DFT results

crystal & case & functional & remark & result \\
\hline
pristine Si$_{0.5}$Ge$_{0.5}$(100) with buckled dimers in a p(2×2) arrangement & C atom (in C2H6Ga; bonded to 3 H and Ga; one of 2 alike) of reacted GaMe3 (split into C2H6Ga (on Ge) and CH3 (on Si)), adsorbed at an areal density of 0.82/nm² & HSE06 ΔSCF on r2SCAN+rVV10 geometries & not checked against measurements; one random arrangement of the alloy; other products may be lower & C 1s BE shift relative to C coordinated to 3 H and one Ga in trimethylgallium (TMG) vapor -0.83 eV \\
lone Pd ad-atom on Ir(100) & - & PBEsol & the same calculation in r2SCAN+rVV10 missed its lab check on metal adatoms & energy change on adsorbing an isolated atom on the surface (negative if bound) -4.726 eV \\
Cl transport along the Σ9 (221) symmetric [1$\bar{1}$0]-tilt grain boundary in face-centered cubic Cu & - & RPBE & the same calculation in r2SCAN missed its lab check; may depend on the cell's width & Cl interstitial(cy) migration barrier along [1$\bar{1}$0] 0.34 eV \\
β-Ga$_2$O$_3$ (C2/m) with 5.56% Se occupancy of the O sublattice (N_Se = 3.2×10²¹ cm⁻³) & periodic charge-neutral dopants, site bordering 3 Ga (1 fourfold-coordinated), lattice of the undoped crystal from r2SCAN, no spin-orbit coupling & LAK on r2SCAN geometries & not checked against measurements; the valence band edge is ill-defined & doping shift ΔE$_v$ of the lowest-energy component of the split VB edge -0.223 eV; spectral weight (SW) of the lowest of the levels split from the top of the valence band 57 %; doping-induced shift of the second-lowest sublevel of the split valence band edge 0.977 eV; share of the valence-band-edge spectral weight in the second-lowest split level 26 % \\